At the DFT (r2SCAN) level, an O atom (bonded to 1 In and 2 Ga; 3.01 Å from the defect) at an O vacancy holding one H (charge +1; as H on metal; the missing O was bonded to 1 In, 1 Ga and 2 Zn; nearest metals Ga at 1.9 Å, Zn at 2.4 Å, Zn at 2.5 Å, In at 2.8 Å and Ga at 3.3 Å) in InGaZnO4 (amorphous, quench rate = 270 K/ps) (remark: not checked against measurements; a learned potential made the glass; without the cell's charged background, about 0.2 eV higher per unit of positive charge; with the core hole its sign may differ) shows an O 1s binding energy shift in the initial-state approximation, relative to the O mean in the pristine film of 0.22 eV and a ΔEB(O 1s, initial state) with respect to the same site in the defect-free cell of -0.07 eV.
According to DFT (r2SCAN), an O atom (bonded to 3 Ga; 3.85 Å from the defect) (the higher in shift of 2 such) at interstitial H (charge +1; as a hydroxyl; nearest metals Ga at 2.4 Å, Ga at 2.6 Å, In at 2.7 Å, Ga at 2.9 Å and Ga at 3.6 Å) in amorphous InGaO_x (In/Ga = 1/5) (remark: not checked against measurements; a learned potential made the glass; without the cell's charged background, about 0.2 eV higher per unit of positive charge; with the core hole its sign may differ) has an O 1s binding energy shift in the initial-state approximation, relative to the O mean in the pristine film of 0.83 eV and a ΔEB(O 1s, initial state) with respect to the same site in the defect-free cell of 0.07 eV.
At the DFT (r2SCAN) level, an O atom (bonded to 3 In; 3.01 Å from the defect) at an O vacancy holding one H (charge -1; as H on metal; the missing O was bonded to 3 In and 1 Ga; nearest metals In at 1.7 Å, Ga at 2.2 Å, In at 2.2 Å, Ga at 2.5 Å and Ga at 3.5 Å) in amorphous InGaO_x (In/Ga = 2/1) (remark: not checked against measurements; a learned potential made the glass; metals trap two of the electrons, and in HSE06 such forms are almost never as stable as charge +1; without the cell's charged background, about 0.2 eV higher per unit of positive charge; with the core hole its sign may differ) shows an O 1s binding energy shift in the initial-state approximation, relative to the O mean in the pristine film of -0.49 eV and a ΔEB(O 1s, initial state) with respect to the same site in the defect-free cell of 0.11 eV.
According to DFT (r2SCAN), an O atom (bonded to 2 In, 1 Ga and 1 Zn; 3.21 Å from the defect) at an O vacancy (charge +2; the missing O was bonded to 2 In, 1 Ga and 1 Zn; nearest metals In at 2.0 Å, Zn at 2.3 Å, Ga at 2.3 Å, In at 2.7 Å and In at 3.4 Å) in amorphous 4:2:3 indium-gallium-zinc oxide (remark: not checked against measurements; a learned potential made the glass; the structure isn't a minimum in HSE06; without the cell's charged background, about 0.2 eV higher per unit of positive charge; with the core hole its sign may differ) has an O 1s binding energy shift in the initial-state approximation, relative to the O mean in the pristine film of 0.49 eV and a ΔEB(O 1s, initial state) with respect to the same site in the defect-free cell of 0.24 eV.
According to DFT (r2SCAN), an O atom (bonded to 3 In; 3.86 Å from the defect) at interstitial H (charge +1; as a hydroxyl; nearest metals In at 2.7 Å, In at 2.7 Å, In at 2.8 Å, In at 3.1 Å and In at 3.3 Å) in In2O3 with an amorphous structure (remark: not checked against measurements; a learned potential made the glass; includes a lasting rearrangement of the glass; without the cell's charged background, about 0.2 eV higher per unit of positive charge; with the core hole its sign may differ) has an O 1s binding energy shift in the initial-state approximation, relative to the O mean in the pristine film of -0.41 eV and a ΔEB(O 1s, initial state) with respect to the same site in the defect-free cell of 0.08 eV.
At the DFT (r2SCAN) level, an O atom (bonded to 2 Ga and 1 Zn; 2.75 Å from the defect) at interstitial H (charge +1; as a hydroxyl; nearest metals Zn at 2.5 Å, Zn at 2.5 Å, Zn at 2.5 Å, Ga at 3.2 Å and Ga at 3.2 Å) in amorphous In-Ga-Zn oxide (In:Ga:Zn = 1:2:1) (remark: not checked against measurements; a learned potential made the glass; without the cell's charged background, about 0.2 eV higher per unit of positive charge; with the core hole its sign may differ) shows an O 1s binding energy shift in the initial-state approximation, relative to the O mean in the pristine film of -0.06 eV and a ΔEB(O 1s, initial state) with respect to the same site in the defect-free cell of -0.06 eV.
According to DFT (r2SCAN), an O atom (bonded to 2 Ga and 1 Zn; 3.97 Å from the defect) at interstitial H (charge +1; as a hydroxyl; nearest metals Ga at 2.3 Å, Zn at 2.4 Å, Zn at 2.7 Å, Zn at 2.7 Å and Ga at 3.2 Å) in amorphous In-Ga-Zn oxide (In:Ga:Zn = 1:3:2) (remark: not checked against measurements; a learned potential made the glass; without the cell's charged background, about 0.2 eV higher per unit of positive charge; with the core hole its sign may differ) has an O 1s binding energy shift in the initial-state approximation, relative to the O mean in the pristine film of 0.47 eV and a ΔEB(O 1s, initial state) with respect to the same site in the defect-free cell of 0.18 eV.
At the DFT (r2SCAN) level, an O atom (bonded to 3 In and 1 Ga; 3.01 Å from the defect) at interstitial H (charge +1; as a hydroxyl; nearest metals In at 2.7 Å, In at 2.7 Å, In at 2.8 Å, In at 3.0 Å and In at 3.1 Å) in amorphous 4:1:1 indium-gallium-zinc oxide (remark: not checked against measurements; a learned potential made the glass; the structure isn't a minimum in HSE06; includes a lasting rearrangement of the glass; without the cell's charged background, about 0.2 eV higher per unit of positive charge; with the core hole its sign may differ) shows an O 1s binding energy shift in the initial-state approximation, relative to the O mean in the pristine film of 0.17 eV and a ΔEB(O 1s, initial state) with respect to the same site in the defect-free cell of -0.17 eV.
According to DFT (r2SCAN), an O atom (bonded to 1 In, 1 Ga and 1 Zn; 3.39 Å from the defect) at an O vacancy (charge +2; the missing O was bonded to 1 In and 3 Zn; nearest metals Zn at 2.2 Å, Zn at 2.6 Å, In at 2.7 Å, Zn at 2.7 Å and Zn at 3.3 Å) in amorphous 3:1:1 indium-gallium-zinc oxide (remark: not checked against measurements; a learned potential made the glass; without the cell's charged background, about 0.2 eV higher per unit of positive charge; with the core hole its sign may differ) has an O 1s binding energy shift in the initial-state approximation, relative to the O mean in the pristine film of 0.49 eV and a ΔEB(O 1s, initial state) with respect to the same site in the defect-free cell of 0.26 eV.
According to DFT (r2SCAN), an O atom (bonded to 1 In and 3 Zn; 3.88 Å from the defect) at interstitial H (charge +1; as a hydroxyl; nearest metals Zn at 2.6 Å, In at 2.6 Å, In at 2.8 Å, Zn at 2.8 Å and Ga at 3.0 Å) in amorphous 1:1:2 indium-gallium-zinc oxide (remark: not checked against measurements; a learned potential made the glass; without the cell's charged background, about 0.2 eV higher per unit of positive charge; with the core hole its sign may differ) has an O 1s binding energy shift in the initial-state approximation, relative to the O mean in the pristine film of 0.61 eV and a ΔEB(O 1s, initial state) with respect to the same site in the defect-free cell of 0.16 eV.
At the DFT (r2SCAN) level, an O atom (bonded to 2 In and 2 Ga; 3.28 Å from the defect) at interstitial H (charge -1; as a hydroxyl; nearest metals Ga at 2.4 Å, In at 2.5 Å, In at 2.8 Å, Ga at 2.9 Å and Ga at 3.0 Å) in amorphous InGaO_x (In/Ga = 1/2) (remark: not checked against measurements; a learned potential made the glass; it may ionize in a larger cell; metals trap two of the electrons, and in HSE06 such forms are almost never as stable as charge +1; without the cell's charged background, about 0.2 eV higher per unit of positive charge; with the core hole its sign may differ) shows an O 1s binding energy shift in the initial-state approximation, relative to the O mean in the pristine film of 0.30 eV and a ΔEB(O 1s, initial state) with respect to the same site in the defect-free cell of -0.04 eV.
At the DFT (r2SCAN) level, an O atom (of a hydroxyl; neighbours Zn at 2.03 Å (which has 3 O), In at 2.18 Å (5 O), In at 2.36 Å (6 O); H at 1.002 Å; 1.0 Å from the defect) at interstitial H (charge -1; as a hydroxyl; nearest metals Zn at 2.4 Å, In at 2.6 Å, Zn at 2.6 Å, In at 2.7 Å and Zn at 2.9 Å) in amorphous 5:1:3 indium-gallium-zinc oxide (remark: not checked against measurements; a learned potential made the glass; it may ionize in a larger cell; metals trap two of the electrons, and in HSE06 such forms are almost never as stable as charge +1; includes a lasting rearrangement of the glass; without the cell's charged background, about 0.2 eV higher per unit of positive charge; with the core hole its sign may differ) shows an O 1s binding energy shift in the initial-state approximation, relative to the O mean in the pristine film of 0.46 eV and a ΔEB(O 1s, initial state) with respect to the same site in the defect-free cell of 0.12 eV.
At the DFT (r2SCAN) level, an O atom (bonded to 3 In and 1 Ga; 2.79 Å from the defect) at an O vacancy holding one H (charge +1; as H on metal; the missing O was bonded to 4 In; nearest metals In at 2.1 Å, In at 2.2 Å, In at 2.3 Å, In at 3.0 Å and Ga at 3.3 Å) in amorphous InGaO_x (In/Ga = 3/1) (remark: not checked against measurements; a learned potential made the glass; without the cell's charged background, about 0.2 eV higher per unit of positive charge; with the core hole its sign may differ) shows an O 1s binding energy shift in the initial-state approximation, relative to the O mean in the pristine film of 0.29 eV and a ΔEB(O 1s, initial state) with respect to the same site in the defect-free cell of 0.07 eV.
According to DFT (r2SCAN), an O atom (neighbours In at 2.01 Å (which has 5 O), In at 2.08 Å (5 O), In at 2.09 Å (6 O)) in amorphous InZnO_x (In/Zn = 5/1) (sample 1, generated by quenching, no defect introduced) (remark: not checked against measurements; a learned potential made the glass) has an O 1s binding energy shift in the initial-state approximation, relative to the O mean in the pristine film of 0.16 eV.
According to DFT (r2SCAN), an O atom (bonded to 3 In and 1 Zn; 2.68 Å from the defect) at interstitial H (charge -1; as a hydroxyl; nearest metals In at 2.6 Å, In at 2.6 Å, Zn at 2.7 Å, In at 2.7 Å and Zn at 2.7 Å) in amorphous In-Zn oxide (In:Zn = 1:1) (remark: not checked against measurements; a learned potential made the glass; the structure isn't a minimum in HSE06; it may ionize in a larger cell; metals trap two of the electrons, and in HSE06 such forms are almost never as stable as charge +1; includes a lasting rearrangement of the glass; without the cell's charged background, about 0.2 eV higher per unit of positive charge; with the core hole its sign may differ) has an O 1s binding energy shift in the initial-state approximation, relative to the O mean in the pristine film of -0.31 eV and a ΔEB(O 1s, initial state) with respect to the same site in the defect-free cell of -0.04 eV.
At the DFT (r2SCAN) level, an O atom (bonded to 2 In and 1 Zn; to 3 In and 1 Zn without the defect; 3.57 Å from the defect) at interstitial H (charge -1; as a hydroxyl; nearest metals In at 2.6 Å, Zn at 2.7 Å, In at 2.7 Å, In at 2.7 Å and In at 2.8 Å) in amorphous 2:1:2 indium-gallium-zinc oxide (remark: not checked against measurements; a learned potential made the glass; it may ionize in a larger cell; metals trap two of the electrons, and in HSE06 such forms are almost never as stable as charge +1; includes a lasting rearrangement of the glass; without the cell's charged background, about 0.2 eV higher per unit of positive charge; with the core hole its sign may differ) shows an O 1s binding energy shift in the initial-state approximation, relative to the O mean in the pristine film of -0.15 eV and a ΔEB(O 1s, initial state) with respect to the same site in the defect-free cell of -0.01 eV.
According to DFT (r2SCAN), an O atom (bonded to 1 Ga and 2 Zn; 3.66 Å from the defect) at an O vacancy holding one H (charge +1; as H on metal; the missing O was bonded to 1 Ga and 2 Zn; nearest metals Zn at 1.9 Å, Ga at 1.9 Å, Zn at 2.3 Å, Zn at 3.5 Å and In at 3.6 Å) in amorphous In-Ga-Zn oxide (In:Ga:Zn = 1:1:4) (remark: not checked against measurements; a learned potential made the glass; without the cell's charged background, about 0.2 eV higher per unit of positive charge; with the core hole its sign may differ) has an O 1s binding energy shift in the initial-state approximation, relative to the O mean in the pristine film of -0.29 eV and a ΔEB(O 1s, initial state) with respect to the same site in the defect-free cell of 0.09 eV.
According to DFT (r2SCAN), an O atom (bonded to 1 In and 3 Zn; 2.78 Å from the defect) at an O vacancy (charge 0; the missing O was bonded to 1 In and 3 Zn; nearest metals Zn at 1.4 Å, Zn at 1.8 Å, In at 2.0 Å, Zn at 2.5 Å and Zn at 3.1 Å) in amorphous In-Zn oxide (In:Zn = 1:3) (remark: not checked against measurements; a learned potential made the glass; the structure isn't a minimum in HSE06; with the core hole its sign may differ) has an O 1s binding energy shift in the initial-state approximation, relative to the O mean in the pristine film of 0.01 eV and a ΔEB(O 1s, initial state) with respect to the same site in the defect-free cell of 0.07 eV.
According to DFT (r2SCAN), an O atom (bonded to 3 In and 1 Zn; to 3 In without the defect; 3.92 Å from the defect) at interstitial H (charge -1; as a hydroxyl; nearest metals Zn at 2.4 Å, Zn at 2.5 Å, In at 2.7 Å, Zn at 2.9 Å and Zn at 3.3 Å) in amorphous 5:1:6 indium-gallium-zinc oxide (remark: not checked against measurements; a learned potential made the glass; it may ionize in a larger cell; metals trap two of the electrons, and in HSE06 such forms are almost never as stable as charge +1; without the cell's charged background, about 0.2 eV higher per unit of positive charge; with the core hole its sign may differ) has an O 1s binding energy shift in the initial-state approximation, relative to the O mean in the pristine film of 0.05 eV and a ΔEB(O 1s, initial state) with respect to the same site in the defect-free cell of 0.19 eV.
According to DFT (r2SCAN), an O atom (bonded to 2 Ga and 1 Zn; to 2 Ga and 2 Zn without the defect; 3.34 Å from the defect) at interstitial H (charge -1; as a hydroxyl; nearest metals Ga at 2.3 Å, Ga at 2.4 Å, Ga at 2.4 Å, Ga at 2.9 Å and Ga at 3.0 Å) in amorphous GaZnO_x (Ga/Zn = 5/1) (remark: not checked against measurements; a learned potential made the glass; metals trap two of the electrons, and in HSE06 such forms are almost never as stable as charge +1; without the cell's charged background, about 0.2 eV higher per unit of positive charge; with the core hole its sign may differ) has an O 1s binding energy shift in the initial-state approximation, relative to the O mean in the pristine film of -0.81 eV and a ΔEB(O 1s, initial state) with respect to the same site in the defect-free cell of -1.28 eV.
At the DFT (r2SCAN) level, an O atom (bonded to 4 Zn; 3.17 Å from the defect) at an O vacancy (charge +2; the missing O was bonded to 1 In, 1 Ga and 2 Zn; nearest metals Zn at 2.0 Å, Zn at 2.3 Å, In at 2.6 Å, Ga at 2.6 Å and In at 3.3 Å) in amorphous 3:1:2 indium-gallium-zinc oxide (remark: not checked against measurements; a learned potential made the glass; without the cell's charged background, about 0.2 eV higher per unit of positive charge; with the core hole its sign may differ) shows an O 1s binding energy shift in the initial-state approximation, relative to the O mean in the pristine film of 0.25 eV and a ΔEB(O 1s, initial state) with respect to the same site in the defect-free cell of 0.25 eV.
At the DFT (r2SCAN) level, an O atom (bonded to 4 In; 2.71 Å from the defect) at an O vacancy (charge +2; the missing O was bonded to 3 In; nearest metals In at 1.9 Å, In at 2.3 Å, In at 2.4 Å, In at 3.1 Å and Ga at 3.2 Å) in amorphous InGaO_x (In/Ga = 1/1) (remark: not checked against measurements; a learned potential made the glass; without the cell's charged background, about 0.2 eV higher per unit of positive charge; with the core hole its sign may differ) shows an O 1s binding energy shift in the initial-state approximation, relative to the O mean in the pristine film of 0.16 eV and a ΔEB(O 1s, initial state) with respect to the same site in the defect-free cell of 0.30 eV.
At the DFT (r2SCAN) level, an O atom (bonded to 2 In and 2 Zn; 3.93 Å from the defect) at an O vacancy holding two H (charge +2; as one H on metal and a hydroxyl; the missing O was bonded to 1 In, 1 Ga and 2 Zn; nearest metals Ga at 1.9 Å, Zn at 2.0 Å, Zn at 2.2 Å, In at 3.1 Å and Ga at 3.5 Å) in amorphous 1:3:6 indium-gallium-zinc oxide (remark: not checked against measurements; a learned potential made the glass; without the cell's charged background, about 0.2 eV higher per unit of positive charge; with the core hole its sign may differ) shows an O 1s binding energy shift in the initial-state approximation, relative to the O mean in the pristine film of 0.13 eV and a ΔEB(O 1s, initial state) with respect to the same site in the defect-free cell of 0.19 eV.
According to DFT (r2SCAN), an O atom (bonded to 1 In and 3 Zn; 2.58 Å from the defect) at interstitial H (charge -1; as H on metal; nearest metals Zn at 1.6 Å, Zn at 1.7 Å, Zn at 2.4 Å, Zn at 2.6 Å and Zn at 3.1 Å) in amorphous In-Zn oxide (In:Zn = 1:5) (remark: not checked against measurements; a learned potential made the glass; usually not the lowest form at this charge; without the cell's charged background, about 0.2 eV higher per unit of positive charge; with the core hole its sign may differ) has an O 1s binding energy shift in the initial-state approximation, relative to the O mean in the pristine film of -0.65 eV and a ΔEB(O 1s, initial state) with respect to the same site in the defect-free cell of -0.12 eV.